Calculated properties

Formula; Space group; Case; Functional; Result
Ca3Rh2Be2Si4; Immm, no. 71; -; r²SCAN; "density 3.90 g/cm³; cohesive energy 4.49 eV/atom; states at Fermi level 0.21 per eV per atom"
Mn4Ni3Pd5; Pmmm, no. 47; -; PBE; net magnetic moment 0.80 μB per atom
Rb2P3; Fmmm; -; r²SCAN; formation energy -0.57 eV per atom
Ca3Mn2NiSi3; P4/nmm, no. 129; -; r²SCAN; formation energy -0.54 eV per atom
NaScCl3; Fddd, no. 70; -; r²SCAN; "largest altermagnetic splitting 0.28 eV; mean altermagnetic splitting 0.072 eV; lead of the best altermagnetic order over the best other 1.4 meV per magnetic atom"
Sr2CuO2I2; I4/mmm, no. 139; -; r²SCAN+rVV10; "barrier to sliding 4.82 meV/Å²; barrier to sliding, at the harder gap if there are two 4.82 meV/Å²"
NaTl3Mo2O8; P-3m1; -; r²SCAN; net magnetic moment 0.00 μB per atom
Cu2ThSe4; Cccm, no. 66; -; HSE06; computed band gap 0.00 eV
GdV(BO3)2; R-3, no. 148; -; r²SCAN; "largest atomic moment 6.87 μB; magnetisation 0.00 T; lead of parallel spins over the best other order -1 meV per magnetic atom"
LaMnGe; P4/nmm; -; PBE; "density 6.64 g/cm³; energy above competing phases 82 meV/atom; cohesive energy 4.45 eV/atom; states at Fermi level 0.47 per eV per atom"
clinopyroxene calcium magnesium disilicate; -; nonmagnetic calculation; PBE; computed band gap 4.97 eV
Li2CaPo2; P-3m1, no. 164; -; PBE; formation energy -1.06 eV per atom
RbFeSe2; C2/c; -; r²SCAN+rVV10; volume 29.0 Å³ per atom
Lu2CdTiO6; Pm; -; r²SCAN; volume 13.2 Å³ per atom
Au2ZrAl; Fm-3m, no. 225; -; r²SCAN; formation energy -0.59 eV per atom
Ba3MnO4; R-3c, no. 167; -; r²SCAN+rVV10; "largest atomic moment 3.58 μB; magnetisation 0.00 T; lead of parallel spins over the best other order -16 meV per magnetic atom"